DFT results

third intermediate in the aqueous cleavage of the Si-O bond of SiF3-OGa(OH)2(H2O) (a cluster model of a silicate of Ga) by H3PO4, 3 further explicit waters, etchant at 1 mol/L, associative path; at this point: adduct by ωB97M-V/SMD//B3LYP-D4 → bond order (Wiberg) of the Si–O linkage to the departing fragment 0.47, IAO charge on the central Si atom 1.96 e, net atomic charge of the leaving O from IAO population analysis -0.81 e
second transition state in the aqueous cleavage of the Si-O bond of Si(OH)-O at a corner of the cube Si8O12, whose other corners bear H (a cluster model of SiO2) by HF with H3O⁺, 3 further explicit waters, etchant at 1 mol/L, its parts already together, associative path; at this point: Si-O breaks and H transfer by ωB97M-V/SMD//B3LYP-D4 → bond order (Wiberg) of the Si–O linkage to the departing fragment 0.41, IAO charge on the central Si atom 1.92 e, net atomic charge of the leaving O from IAO population analysis -0.92 e
TS1 in water for the OH⁻ ion breaking the Si-O linkage of Si(CH3)(OH)2-OSiH3 (cluster model for a low-k organosilicate dielectric), 4 further explicit waters, etchant at 1 mol/L, associative path; at this point: Si-O forms by ωB97M-V/SMD//B3LYP-D4 → bond order (Wiberg) of the Si–O linkage to the departing fragment 0.63, IAO charge on the central Si atom 1.78 e, net atomic charge of the leaving O from IAO population analysis -1.03 e, Wiberg bond order (WBO) of the forming silicon–oxygen bond 0.22
the first transition state in the aqueous cleavage of the Si-O bond of Si(OSiH3)F2-OSiH3 (a cluster model of SiO2) by H3PO4, 4 further explicit waters, etchant at 1 mol/L, associative path; at this point: Si-O forms by ωB97M-V/SMD//B3LYP-D4 → bond order (Wiberg) of the Si–O linkage to the departing fragment 0.77, IAO charge on the central Si atom 2.01 e, net atomic charge of the leaving O from IAO population analysis -1.01 e, Wiberg bond order (WBO) of the forming silicon–oxygen bond 0.20
first intermediate in the aqueous cleavage of the Si-O bond of Si(OH)3-OC(O)CH3 (a cluster model of deposited SiO2) by water (helped by H3PO4), 3 further explicit waters, etchant at 1 mol/L, associative path; at this point: adduct by ωB97M-V/SMD//B3LYP-D4 → bond order (Wiberg) of the Si–O linkage to the departing fragment 0.49, IAO charge on the central Si atom 1.88 e, net atomic charge of the leaving O from IAO population analysis -0.64 e
the second intermediate in the aqueous cleavage of the Si-O bond of Si(OSiH3)F2-OSiH3 (a cluster model of SiO2) by F⁻, 4 further explicit waters, etchant at 1 mol/L, associative path; at this point: adduct by ωB97M-V/SMD//B3LYP-D4 → bond order (Wiberg) of the Si–O linkage to the departing fragment 0.53, IAO charge on the central Si atom 1.93 e, net atomic charge of the leaving O from IAO population analysis -1.01 e
third intermediate in the aqueous cleavage of the Si-O bond of SiF-O at a corner of the prism Si6O9, on the edge between its two triangles, whose other corners bear H (a cluster model of SiO2) by water, 3 further explicit waters, in pure water, associative path; at this point: adduct by ωB97M-V/SMD//B3LYP-D4 → bond order (Wiberg) of the Si–O linkage to the departing fragment 0.33, IAO charge on the central Si atom 1.93 e, net atomic charge of the leaving O from IAO population analysis -0.86 e
first activated complex formed as HF splits the silicon–oxygen bond of SiH(GeH3)2-OH (a cluster mimicking SiGe) in aqueous solution, 3 further explicit waters, etchant at 1 mol/L, associative path; at this point: Si-F forms and 2 H transfers by ωB97M-V/SMD//B3LYP-D4 → bond order (Wiberg) of the Si–O linkage to the departing fragment 0.56, IAO charge on the central Si atom 0.80 e, net atomic charge of the leaving O from IAO population analysis -0.91 e, Wiberg bond order (WBO) of the forming silicon–fluorine bond 0.28